compound, space group, case, theory, remark, result
amorphous InGaZnO4 (cooled at 3 K/ps), -, "mean spectrum of 8 random O atoms, defect-free, quenched sample 6, 1 eV broadening, energy scale calibrated to ZnO's measured peak", r²SCAN with half a core hole, such values missed their lab check; a learned potential made the glass, O K-edge XANES onset energy at σ = 0.25 Mb 531.94 eV; centroid energy of the O K-edge absorption spectrum between 528 and 548 eV 538.79 eV; O K-edge XAS peak position (only peak) 537.6 eV
m-hafnium dioxide, -, "hydrogen in an interstitial position next to titanium on the hafnium site (Hᵢ–Ti_Hf), M_tot = 0 μ_B at q = +1, M_tot = 1 μ_B at q = 0, metastable state at q = +1", DFT-r2SCAN, -, ΔQ in the one-dimensional configuration coordinate diagram (+1/0) 1.66 amu^½ Å; largest shift in atomic position between the relaxed +1 and 0 charge states 0.14 Å
C, Fd-3m, "O on C's site next to O on C's site, charge +1, spin 1/2, about Cs symmetry, nucleus: O with 3 C at 1.50 to 1.53 Å, part of the defect, 2.99 Å from the atom with the most spin", r²SCAN on HSE06 geometries, in a test radical the isotropic part was over 25% off the all-electron value, isotropic ¹⁷O hyperfine constant A_iso -20.3 MHz; ¹⁷O anisotropic hfi parameter (A∥ − a)/2 -0.46 MHz
LiTaO₃ (lithium metatantalate), "R3c, #161", "LiNbO₃-type phase, biaxial tension in (0001), εxx = εyy, σzz = 0, z normal to the plane", DFT-r2SCAN, the structure may change to another form before the highest stress; past the first instability in r2SCAN, energy relative to the unstrained crystal at 14.5% in-plane biaxial strain 210.1 meV per atom; energy relative to the unstrained crystal at 15% in-plane biaxial strain 224.0 meV per atom; energy relative to the unstrained crystal at 16% in-plane biaxial strain 254.0 meV per atom; energy relative to the unstrained crystal at 18% in-plane biaxial strain 320.9 meV per atom; energy relative to the unstrained crystal at 20% in-plane biaxial strain 395.4 meV per atom; energy relative to the unstrained crystal at 22% in-plane biaxial strain 474.1 meV per atom
amorphous-phase Na₂Si₂O₅, -, "one He atom, energetically preferred site in one glass model, centered 2.31 Å from the nearest atom of the unperturbed network, closest approach He–Na at 2.35 Å", r²SCAN+rVV10, not checked against measurements; a learned potential made the glass, incorporation energy relative to the isolated gas species (negative if bound) 0.02 eV; solution-energy zero-point correction ΔE_ZPE 0.03 eV
Ir, Fm-3m, "O-S pair (O off-centre on a vacant Ir site and S off-centre on a vacant Ir site), 108-site supercell, 2.92 Å apart, on lattice sites 2.72 Å apart, sharing no host neighbours, O beside 3 Ir, S beside 4 Ir", DFT-r2SCAN, -, minimum S-Ir distance 2.30 Å; distance of the sulfur atom from its nominal lattice position 0.63 Å
the reaction SiH3CH3* → CH3* + SiH3* on Si-terminated PtSi(011) (axes b < a < c) precovered with 4.4 PF3 per nm², -, 1.58 nm² cell, RPBE//rev-vdW-DF2, the layer rearranges into a lower form than its reference; an adsorbed state may be short-lived; counts from the reactant's rearranged layer; the search may have missed a lower arrangement of the layer, reverse activation barrier from the separately adsorbed products 2.33 eV
baddeleyite (zirconium oxide), -, "yttrium on the zirconium site next to silicon on the zirconium site (Y_Zr–Si_Zr), charge 0, spin 1/2, about C1 symmetry, nucleus: Zr with 7 O at 2.05 to 2.31 Å, 2.12 Å from the atom with the most spin", DFT-HSE06, "a lower, rearranged state exists", quadrupolar coupling constant of ⁹¹Zr -29.3 MHz; asymmetry parameter η 0.53; spin density integrated over the atom's Voronoi cell -0.016 electrons; site-projected net spin of s character (PAW sphere) -0.003 electrons; d-orbital spin population in the atom's PAW sphere -0.012 electrons
I41/amd TiO₂ (anatase) as a freestanding (101) slab 6 cation layers thick, -, "2×1 lateral cell (39 Å²), no adsorbates, 1 substitutional Ca at Ti sites and 1 V_O, dopants in the subsurface cation layer", r²SCAN on r²SCAN+rVV10 geometries, the same calculation in r2SCAN+rVV10 missed its lab check, "Ca segregation energy relative to the film centre, negative when favourable -0.052 eV per Ca"
rutile TiO₂ with 1 Ti replaced by Mg and 1 by W in a supercell of 16 formula units, -, "minimum-energy configuration among those tried, full stress relaxation, space group 42 (Fmm2)", r²SCAN+rVV10, not checked against measurements, maximum O displacement from the ideal position 0.13 Å
clean (100) facet of the cubic polymorph of TaN (distorted structure), -, "N atom (bonded to 2 C and Hf) of intact adsorbed Hf(NEtMe)4, θ = 0.65 nm⁻²", RPBE ΔSCF on r²SCAN+rVV10 geometries, "its lab check passed, but had no case like this; the thin slab distorts; the surface is metastable, as it has a lower form; the slab is probably too thin, so it may be 0.4 eV off; the hole is probably overscreened in this small cell; a charge-transfer final state, so the main line may lie higher", "N 1s binding energy (referenced to the Fermi level, calibrated to one measured line) 399.04 eV; N 1s binding energy shift relative to the substrate peak 0.60 eV"
HCOOH* → COOH* + H* on Ru(0001) precovered with 1.3 cod nm⁻², -, "1.59 nm² cell, cod: 1,5-cyclooctadiene", r²SCAN+rVV10//rev-vdW-DF2, the same calculation in rev-vdW-DF2 missed its lab check on clean surfaces' barriers, forward activation barrier from the adsorbed reactant 0.10 eV; reverse activation barrier from the separately adsorbed products 1.22 eV
cubic boron nitride, -, "nitrogen monovacancy next to oxygen on the nitrogen site (V_N–O_N), charge +1, spin 1/2, about Cs symmetry, nucleus: B with 4 N at 1.54 to 1.57 Å, 2.3 Å from the atom with the most spin, mean of 2 alike", PBEsol on HSE06 geometries, this charge is never the stable one, isotropic hyperfine parameter a for ¹¹B 16.1 MHz; ¹¹B anisotropic hyperfine constant b (A∥ = a + 2b) 0.95 MHz; e²qQ/h for ¹¹B 0.21 MHz; spin density integrated over the atom's Voronoi cell 0.012 electrons
the aqueous cleavage of the Ge-O bond of Ge(GeH3)(OH)2-OGeH3 (a cluster model of germanium's native oxide) by H2O2 (keeping its O-O bond), -, "3 further explicit waters, etchant at 1 mol/L, associative path", LC-ωPBE-D3(BJ)/SMD//B3LYP-D4, "this method missed its lab check; in ωB97M-V/SMD it lies below a neighboring minimum, so is no barrier from that side", free energy of TS1 with respect to the isolated reactants at 25 °C (Ge–O formation with 2 H transfers) 78.9 kJ/mol; ΔG(separated reactants → TS2) at 25 °C (H transfer) 77.8 kJ/mol; Gibbs free energy change from the isolated reactants to transition state 3 (germanium–oxygen bond scission) at 25 °C 49.9 kJ/mol
the reaction H2O* → OH* + H* on Mo(110) precovered with 2.3 (EtCp) per nm², -, 1.75 nm² cell, harmonic transition-state theory on RPBE//rev-vdW-DF2, any barrier to entering the layer is left out, "log₁₀ of the reaction probability per gas-surface collision at 300 °C, without blocking by the layer -8.4"
amorphous In-Ga-O with In:Ga = 2:1, -, "O atom (bonded to 4 In; 3.36 Å from the defect) at interstitial H (charge +1; as a hydroxyl; nearest metals Ga at 2.4 Å, In at 2.6 Å, Ga at 2.7 Å, In at 2.7 Å and Ga at 2.8 Å)", HSE06 on r²SCAN geometries, such values missed their lab check; a learned potential made the glass, ¹⁷O C_Q 1.89 MHz